DFT results

- RbLuS2 [P63/mmc], on the lattice of RbScS2: DFT-HSE06 calculated smallest direct gap 3.911 eV